DFT results

Formula & Case & Theory & Remark & min E$_{seg}$ vs. substitutional solute in bulk Ru (E$_{seg}$ < 0: segregation favored) [eV] \\
\hline
Cr at the hcp Ru Σ13 (31$\bar{4}$0)[0001] symmetric tilt boundary & area per solute atom of 0.83 nm² & r²SCAN & this method missed its lab check & -0.34 \\